{"compound": "rhombohedral I6 K1 Sb1 Tl2", "space_group": "R3", "system": "121Sb Mössbauer spectroscopy", "method": "r2SCAN+rVV10", "isomeric shift of Sb referred to InSb [mm/s]": -8.58, "Sb Mössbauer quadrupole coupling constant e²qQ [mm/s]": 0.15, "principal component of the electric field gradient at the antimony site [×10²¹ V/m²]": -0.34, "Sb-site field-gradient asymmetry parameter": 0.00}